## elementary step CH3CH2I* → CH2CH2I* + H* on I-covered Rh(111) with 5.0 preadsorbed I atoms per nm², 1.01 nm² cell
optB88-vdW//rev-vdW-DF2 results
remark: the same calculation in rev-vdW-DF2 missed its lab check on clean surfaces' barriers; an adsorbed state may be short-lived
reverse activation barrier from the separately adsorbed products: 0.51 eV

## transfer of one hydrogen atom from HCOOH* to the surface, leaving COOH*, on Ru(10-15) initially covered with 1.8 EtCp groups/nm², 1.69 nm² cell
r2SCAN+rVV10//rev-vdW-DF2 results
remark: the same calculation in rev-vdW-DF2 missed its lab check on clean surfaces' barriers; the saddle is mainly another motion than the bond's breaking
reverse activation barrier from the separately adsorbed products: 0.93 eV

## the reaction SiH2I2* → SiH2I* + I* on Si-terminated Mo3Si(110) precovered with 3.0 CO per nm², 1.35 nm² cell
r2SCAN+rVV10//rev-vdW-DF2 results
remark: the same calculation in rev-vdW-DF2 missed its lab check on clean surfaces' barriers; an adsorbed state may be short-lived
reverse activation barrier from the separately adsorbed products: 0.53 eV

## elementary step HCOOH* → HCO* + OH* on Mo(321) at an F precoverage of 10.8 nm⁻², 1.11 nm² cell
r2SCAN+rVV10//rev-vdW-DF2 results
remark: the same calculation in rev-vdW-DF2 missed its lab check on clean surfaces' barriers; the layer rearranges into a higher form than its reference, and a lower one may exist
reverse activation barrier from the separately adsorbed products: 1.49 eV

## SiHCl3* → SiHCl2* + Cl* on Co/Si-terminated CoSi(100) with 4.3 preadsorbed PF3 per nm², 1.17 nm² cell
r2SCAN+rVV10//rev-vdW-DF2 results
remark: the same calculation in rev-vdW-DF2 missed its lab check on clean surfaces' barriers; the saddle has no imaginary mode on a rigid slab; an earlier saddle may be higher; the slab's lower magnetic state isn't used
reverse activation barrier from the separately adsorbed products: 1.84 eV
energy of the transition state relative to the gas-phase reactant: 0.48 eV

## surface reaction SiBr2(a) → SiBr(a) + Br(a) on the Si termination of NbSi2(10-12) in the presence of 15.6 preadsorbed Si atoms per nm², 1.53 nm² cell
rev-vdW-DF2 results
remark: this method missed its lab check on clean surfaces' barriers; the surface itself rearranges; the layer rearranges into a lower form than its reference; an adsorbed state may be short-lived; the layer has a lower arrangement that the search missed; the layer is metastable
reverse activation barrier from the separately adsorbed products: 0.62 eV

## the reaction N2H4* → 2 NH2* on Ir(211) precovered with 1.6 acac per nm², 1.82 nm² cell, acac: acetylacetonate
rev-vdW-DF2 results
remark: this method missed its lab check on clean surfaces' barriers; the layer has a lower arrangement that the search missed; the layer rearranges into a higher form than its reference, and a lower one may exist; the search may have missed a lower arrangement of the layer
reverse activation barrier from the separately adsorbed products: 2.39 eV

## surface reaction CO2* → CO* + O* on NiSi (111), Ni/Si-terminated, carrying 8.6 CO per nm² beforehand, 1.16 nm² cell
rev-vdW-DF2 results
remark: this method missed its lab check on clean surfaces' barriers; the layer rearranges into a higher form than its reference, and a lower one may exist; the surface itself rearranges
reverse activation barrier from the separately adsorbed products: 0.76 eV